monoclinic (P21/c) ZrO2 with Ca on 6.25% of the cation sites and compensating vacancies on 3.12% of the O sites, stress-free, one quasi-random Zr30Ca2O62 cell by DFT-PBEsol (remark: not checked against measurements) → shortest pseudocubic lattice parameter 5.157 Å, intermediate pseudocubic lattice constant 5.191 Å, longest pseudocubic lattice constant 5.323 Å
pristine C54 TiSi2(001), surface Ti atom (bonded to H and 8 Si; level with the adsorbate-free surface's top heavy atom) beside reacted HBr (split into Br (on Ti) and H (on Si and Ti)), coverage 0.64 per nm² by r²SCAN ΔSCF on r²SCAN+rVV10 geometries (remark: its lab check passed, but had no case like this; the thin slab distorts; the surface is metastable, as it has a lower form; its calibration, in a metal, may not carry over; other products may be lower) → BE(Ti 2p3/2) relative to the Fermi edge with single-line experimental calibration 453.86 eV